Simulation summary

Q: What does r2SCAN meta-GGA give for the (010) MnRh6Al5 surface (space group Cmmm, No. 65) (6.3 Å film) (remark: doubtful)?
A: The spin polarization near the Fermi level is 16.96 %.

Task: estimate the r2SCAN+rVV10 result for VSe5 (space group Cmcm, No. 63).
Answer: spin polarization near the Fermi level 42.46 % and maximum site-projected spin moment 1.283 μB

Q: What does HSE06 hybrid DFT give for the (100) Fe4Pt4Ni surface (space group I4/mmm, No. 139) (4.0 Å film) (remark: doubtful)?
A: The spin polarization near the Fermi level is -19.73 %.

Task: estimate the BEEF-vdW result for Sn_Ga (9-fold site) in Gd4PdGa12 (space group Im-3m, No. 229) (1 in 24) (remark: doubtful).
Answer: spin polarization near the Fermi level -43.99 % and M_tot per cell 55.15 μB

Task: estimate the HISS result for FePt3 (space group P63/mmc) (remark: doubtful).
Answer: spin polarization near the Fermi level -30.28 %

Q: What does DFT (PBEsol) give for In_Fe in a sheet of Fe2Ga2S5 (1 in 8) (remark: not the ground state)?
A: The spin polarization near the Fermi level is -39.12 %, the M_tot per cell is 11 μB and the maximum site-projected spin moment is 2.913 μB.

Q: What does r2SCAN+rVV10 give for V_Ni^× in ScNi4Cu (space group F-43m, No. 216) (24-atom cell)?
A: The spin polarization near the Fermi level is -36.59 %, the M_tot per cell is 4.861 μB and the maximum site-projected spin moment is 0.457 μB.

Task: estimate the N12 result for the (100) FeSb2O6 surface (space group P4_2/mnm, No. 136) (9.4 Å film) (remark: doubtful).
Answer: spin polarization near the Fermi level -59.73 %

Task: estimate the DFT (PBEsol) result for the (100) LuCoH3 surface (space group Cmcm, No. 63) (5.3 Å film) (remark: doubtful).
Answer: spin polarization near the Fermi level 0.49 %

Q: What does HSE06 hybrid DFT give for the (11-20) Co4PdNi surface (space group P-6m2, No. 187) (5.1 Å film) (remark: doubtful)?
A: The spin polarization near the Fermi level is 26.92 %.

Q: What does BEEF-vdW give for Fe_Mn in L10 MnAl (1 in 16) (remark: doubtful: the result may owe much to the strain of another method's geometry)?
A: The spin polarization near the Fermi level is -37.01 %, the M_tot per cell is 38.6 μB and the maximum site-projected spin moment is 2.544 μB.

Task: estimate the DFT (PBEsol) result for the (001) surface of Cr2Al3 (space group P4132) (8.1 Å film) (remark: doubtful: the cells may be in different spin or electronic states, so their differences needn't come from the stated change).
Answer: spin polarization near the Fermi level 1.13 %

Q: What does r2SCAN meta-GGA give for V_In^× in TmNi4In (space group F-43m, No. 216) (24-atom cell)?
A: The spin polarization near the Fermi level is -51.87 % and the maximum site-projected spin moment is 1.671 μB.

Task: estimate the HSE06 hybrid DFT result for Co_Cu in Pd7Cu (space group Fm-3m, No. 225) (1 in 4).
Answer: spin polarization near the Fermi level -68.43 % and maximum site-projected spin moment 2.575 μB

Q: What does DFT (PBEsol) give for YbCoNiSi2 (space group F222, No. 22)?
A: The spin polarization near the Fermi level is 0.80 %, the maximum site-projected spin moment is 0.077 μB and the YbNi2Si2–YbCo2Si2 mixing energy (I4/mmm endmembers as reference) is 18.31 meV/atom.

Task: estimate the r2SCAN meta-GGA result for a neutral Pd vacancy in HfFePdAl (space group I-4m2) (32-atom cell) (remark: doubtful: the run may have ended in a false, metastable or unconverged electronic or spin state).
Answer: spin polarization near the Fermi level -2.69 %, M_tot per cell 1.35 μB and maximum site-projected spin moment 2.704 μB

Q: What does r2SCAN meta-GGA give for Cr_Co in CoSn2 (space group I4/mcm, No. 140) (1 in 8) (remark: doubtful)?
A: The spin polarization near the Fermi level is -4.59 %, the M_tot per cell is 2.572 μB and the maximum site-projected spin moment is 3.231 μB.

Task: estimate the DFT (PBEsol) result for a slab model of the (10-10) surface of GdPt2In (about 8 Å thick, with Y for the outermost Gd).
Answer: spin polarization near the Fermi level 0.39 % and maximum site-projected spin moment 6.922 μB

Task: estimate the DFT (PBEsol) result for the (10-10) surface of UCoAl (space group P-62m) (11.2 Å film).
Answer: spin polarization near the Fermi level 50.66 %

Task: estimate the r2SCAN meta-GGA result for a neutral Pd vacancy (site 1 of 5) in HfMnPd14 (space group P4/mmm) (32-atom cell).
Answer: spin polarization near the Fermi level -9.08 %, M_tot per cell 11.33 μB and maximum site-projected spin moment 4.150 μB

Task: estimate the SOGGA result for Ti_Mn in Cu3Au-type MnPt3 (1 in 8).
Answer: spin polarization near the Fermi level 34.46 %, M_tot per cell 29.38 μB and maximum site-projected spin moment 3.685 μB

Task: estimate the DFT (PBEsol) result for the (110) surface of GdCrO4 (space group I41/amd) (7.6 Å film).
Answer: spin polarization near the Fermi level 97.50 % and maximum site-projected spin moment 6.897 μB

Task: estimate the HSE06 hybrid DFT result for Pt4NiAu (space group P4/mmm, No. 123) (remark: doubtful).
Answer: spin polarization near the Fermi level -20.19 %

Task: estimate the DFT-LDA result for KLaFe2O6 (space group P4/mmm, No. 123) (remark: doubtful).
Answer: spin polarization near the Fermi level -28.05 %